Crystal & Symmetry & experimental value & Theory & Remark & Formation energy per atom [eV/atom] \\
\hline
Tl8S2TeSe & #2 & - & HSE & doubtful: it relaxed to a cell whose proportions differ from the given one's by over 8% & -0.36 \\
Cd4HgS4Te & Cm & - & r2SCAN+rVV10 & doubtful: it includes the strain energy of another functional's geometry & -0.66 \\
Ba4S3O & #215 & - & GGA-PBEsol & - & -2.00 \\
BaCuGe3 & #107 & - & PBEsol+SOC & doubtful: it includes the strain energy of another functional's geometry & -0.41 \\
BaCu2P2 & #139 & - & r²SCAN & - & -0.64 \\
Cs4CuBr3 & #65 & - & MS1 & - & -1.33 \\
GeO2 & #12 & GeO2 (hexagonal, P3121): formation enthalpy = -551 kJ/mol, or -1.904 eV/atom (298 K) & GGA-PBEsol & - & -1.71 \\
Rh4NiPt3Ge4 & #215 & - & HSE & - & -0.59 \\
Nb2MoWSe8 & Pmm2 & - & r2SCAN+rVV10 & - & -0.83 \\
BeCd3Te4 & #215 & - & r²SCAN & - & -0.51 \\
TiSiO4 & #14 & - & DFT-LDA & doubtful: it includes the strain energy of another functional's geometry & -3.23 \\
Ta3NbMn2Ru6 & #107 & - & AM05 & doubtful: it includes the strain energy of another functional's geometry & -0.19 \\